amorphous SiO2 with 4.1 OH per nm², reaction O-H* + Ru(EtCp)(dmpd) → O-Ru(EtCp)* + Hdmpd (Ru(EtCp)(dmpd) = (2,4-dimethylpentadienyl)(ethylcyclopentadienyl)ruthenium) at a full inhibitor layer of butylphosphonic acid (bound by BuPO3H2 + OH* → PC4H10O3* + H2O; 3.4 per nm²), 1.45 nm² cell, gas at 10 Pa; transition-state theory on rev-vdW-DF2//r2SCAN+rVV10 (remark: not checked against measurements; from a constrained structure, not a true saddle; one patch of a glass that a learned potential made; the slab has a lower form; with estimated vibrations); log10 of the rate constant of the reaction from the adsorbed state in s⁻¹ (250 °C) -21.6